| formula | space group | case | theory | remark | result | observed |
|---|---|---|---|---|---|---|
| Nb$_{2}$CSb MAX phase | - | (11$\bar{2}$0) slab, 8.3 Å thick | r2SCAN | - | density of states within about 0.2 eV of the Fermi energy 0.579 states/eV per atom | - |
| Sr$_{2}$SeS | P4/mmm, #123 | (110) slab, 6.2 Å thick | PBE | - | surface energy 0.3 J/m² | - |
| CuAu-ordered GaAlN$_{2}$ | - | - | PBE0 | doubtful: it includes the strain energy of another functional's geometry | enthalpy of mixing ΔH$_{mix}$ from the F$\bar{4}$3m end members GaN and AlN 0.645 meV per atom | - |
| AlIn$_{2}$Sc$_{3}$N$_{6}$ | P4mm, #99 | neutral V$_{Sc}$ defect (site 2 of 3), supercell of 48 atoms | r2SCAN | - | avg. 1NN radial relaxation around the defect (+ outward, − inward) 0.150 Å; largest host-atom relaxation distance 0.234 Å | - |
| MgSiO3 | C2/m | - | PBE | - | length of lattice vector a 10.80 Å; lattice constant b 2.829 Å; cell length c 6.390 Å; mass per unit volume 3.537 g/cc; mean nearest-neighbor separation 1.787 Å; β angle of the conventional unit cell 105.1 degrees | MgSiO3 (orthoenstatite, Pbca): density = 3.209 g/cm³ |
| LuH$_{2}$ (lutetium dihydride) | - | slab cut parallel to the (111) plane, around 14 Å in thickness | PBEsol | - | density of states within about 0.2 eV of the Fermi energy 0.163 states/eV per atom | - |
| IrO2 | P42/mnm | F substituting for O, 1 in 16 | SevenNet-0 (machine-learned potential) | - | substitution energy E$_{sub}$ -0.4 eV | - |
| In2SeS | R3m | sheet, 2 layers | PBE0@PBE | - | theoretical bandgap 2.5 eV | - |
| GeSiO4 | P21/c | neutral O vacancy (next to 1 Ge and 2 Si), 36-atom cell | PBE0@PBE | - | theoretical largest energy gap near the Fermi level 4.721 eV; theoretical occupied-unoccupied gap 4.721 eV | - |
| MgGeN2 | P3m1 | - | PBE | - | length of lattice vector a 3.245 Å; cell length c 5.418 Å; mass per unit volume 4.201 g/cc; mean nearest-neighbor separation 1.898 Å; minimum interatomic distance 1.786 Å | MgGeN2 (Pna21): density = 4.41 g/cm³ (X-ray density, X-ray powder diffraction) |
| monoclinic gallium(III) oxide | - | (100) slab, 6.1 Å thick | PBE | - | valence band maximum below the vacuum level 7.1 eV | - |
| In$_{3}$Ru | P4$_{2}$/mnm, #136 | (001) slab, 3.7 Å thick | PBE | - | electron work function 4.0 eV | - |